Simulation summary

ordered GaP₀.₅As₀.₅ (space group P3m1), +1% biaxial strain in the (0001) plane, other dimensions held | vdW-DF2 | strain energy E_s: 1.873 meV per atom | avg. in-plane stress (+ = tension): 1.211 GPa
YScInN3 (space group I4mm), +1.6% biaxial strain in the (001) plane | DFT (PBEsol) | strain energy E_s: 5.789 meV per atom | avg. in-plane stress (+ = tension): 4.603 GPa
antiperovskite Co₄N, +1.5% biaxial strain in the (111) plane | SevenNet-0 (machine-learned potential) | strain energy E_s: 3.882 meV per atom | avg. in-plane stress (+ = tension): 3.883 GPa
wurtzite MgSe, +2% biaxial strain in the (0001) plane, other dimensions held | r2SCAN meta-GGA | strain energy E_s: 7.315 meV per atom | avg. in-plane stress (+ = tension): 2.139 GPa
chalcopyrite BeSiN₂, +2% biaxial strain in the (110) plane, other dimensions held | PET-MAD-S 1.6 (machine-learned potential) | strain energy E_s: 12.34 meV per atom | avg. in-plane stress (+ = tension): 11.23 GPa
V₇Cr (space group I4/mmm), +3% biaxial strain in the (001) plane, other dimensions held | PET-MAD-S 1.6 (machine-learned potential) | strain energy E_s: 23.58 meV per atom | avg. in-plane stress (+ = tension): 9.426 GPa
Ta₂Co (space group I4/mcm), +2% biaxial strain in the (110) plane | EAM (force field) | strain energy E_s: 9.487 meV per atom | avg. in-plane stress (+ = tension): 4.738 GPa
Mg2HfTiN4 (space group P2/m), +1.5% uniaxial strain along [001], other dimensions held | DFT (PBEsol) | strain energy E_s: 3.185 meV per atom | tension-positive uniaxial stress: 6.757 GPa
Ra₂AuInO₄ (space group P4/mmm), +1.5% biaxial strain in the (110) plane | PET-MAD-S 1.6 (machine-learned potential) | strain energy E_s: 4.024 meV per atom | avg. in-plane stress (+ = tension): 2.206 GPa
CsCu₂BiCl₆ (space group R3̄), -1% uniaxial strain along [0001] | DFT (PBEsol) | strain energy E_s: 0.072 meV per atom | tension-positive uniaxial stress: -0.064 GPa
Li₆S₂Se (space group I4/mmm), -0.75% biaxial strain in the (001) plane | r2SCAN meta-GGA | strain energy E_s: 0.526 meV per atom | avg. in-plane stress (+ = tension): -0.703 GPa
ordered Ge₀.₅Si₀.₅O₂ (space group Cmmm), +3% shear strain between [001] and [100] | PET-OMat-S+D3(BJ) (machine-learned potential) | strain energy E_s: 5.184 meV per atom | shear stress component: 6.348 GPa
ZnCd₃SSe₂Te (space group Cm), +1% uniaxial strain along [010] | Stillinger-Weber (force field) | strain energy E_s: 0.612 meV per atom | tension-positive uniaxial stress: 0.716 GPa
GaAl₃BP₅ (space group R3m), -1% biaxial strain in the (0001) plane | r2SCAN+rVV10 | strain energy E_s: 2.456 meV per atom | avg. in-plane stress (+ = tension): -2.139 GPa
ordered ZnS₀.₇₅Te₀.₂₅ (space group R3m), -3% uniaxial strain along [0001] | DFT (PBEsol) | strain energy E_s: 6.568 meV per atom | tension-positive uniaxial stress: -3.254 GPa
Ge (space group P43212), +1.12% shear strain between [110] and [001] | GFN1-xTB (tight binding) | strain energy E_s: 0.335 meV per atom | shear stress component: 0.429 GPa